First-principles data

optB88-vdW//rev-vdW-DF2 run on CO2* → CO* + O* on Ir(111) precovered with 5.8 O/nm², 1.03 nm² cell (remark: the same calculation in rev-vdW-DF2 missed its lab check on clean surfaces' barriers; the barrier may be too high, as the path starts above the reactants' lowest state) finished: reaction barrier measured from the adsorbed reactant = 0.98 eV, reverse activation barrier from the separately adsorbed products = 1.17 eV, apparent activation barrier, referenced to the gas-phase reactant = 0.67 eV, difference in gas-referenced transition-state energy between the covered and clean surfaces (covered − clean) = 0.35 eV